| Crystal | Symmetry | System | Theory | Remark | Result |
|---|---|---|---|---|---|
| tetragonal Cd2SiGeN4 | I-4, tetragonal | SL with (m, n) = (1, 1) | LAK | - | atomic volume 12.9 Å3/atom |
| FeCo4ZnGa2 | P4/mmm | - | PBEsol | - | stiffness matrix element C44 142.8 GPa; largest normal-mode wavenumber at the simulation cell's Brillouin-zone center 302.3 1/cm; isotropic Poisson ratio (VRH) 0.314; longitudinal sound speed in the polycrystalline material 5.936 km s⁻¹; speed of sound (shear waves, polycrystal) 3.094 km s⁻¹; θ_D from the mean sound velocity 460.3 K |
| tetragonal Ag2Mg2AsP | P4/nmm, tetragonal | SL with (m, n) = (4, 4) | PBEsol | - | atomic volume 18.0 Å3/atom |
| A15 GaV3 | Pm-3n, cubic | - | LDA | - | net spin moment 0.00 μB/atom |
| triclinic Ti2Hf2Te3Se3 | P-1, triclinic | SL with (m, n) = (2, 2) | SevenNet-l3i5 (machine-learned potential) | - | E_f -1.00 eV per atom |
| rhombohedral Au2Ir3 | R-3m, rhombohedral | - | r2SCAN | - | crystal density 20.83 g cm⁻³; ⟨d_NN⟩ 2.731 Å; lattice parameter along the a axis 2.786 Å; length of lattice vector c 34.54 Å; average distance between Au and its 12 nearest neighbours 2.818 Å |
| WBO4 | I-4 | - | PBEsol | - | atomic volume 16.4 Å3/atom |
| monoclinic Al2SeSBrCl | Pm, monoclinic | SL with (m, n) = (1, 1) | TPSS | doubtful: it includes the strain energy of another functional's geometry | E_f -1.16 eV per atom |